DFT results

r²SCAN+rVV10 predicts that an M-phase (P21/c) ZrO2 (-111) film with 6 layers of metal ions and vacuum on both sides (with 2 H2O taken up on each face, doped with 1 Ti for Zr per 44 Å² cell, dopants in the middle layers) (remark: not checked against measurements; sensitive to the arrangement of H) has a magnitude of the change on doping in the vacuum-level step of 0.07 eV.

DFT (r2SCAN) predicts that argon at the Σ5 (310)[001] symmetric tilt grain boundary in fcc copper (Cu substitutional site, 1.6 Å off the boundary plane, 1 solute/0.81 nm²) (remark: this method missed its lab check) has a segregation energy from a substitutional site in bulk Cu (negative if bound) of -0.88 eV.